Computed values

ZrSe₂S (P2₁/m) by r2SCAN+rVV10 -> average volume per atom 23.0 Å^3/atom